## amorphous Zn2SiO4 with one added Rh atom, charge state q = 0, lowest-energy site per supercell, averaged over supercells
r²SCAN results
remark: this method missed its lab check; a learned potential made the glass
d_min(Rh–X), X = any neighbouring atom: 2.04 Å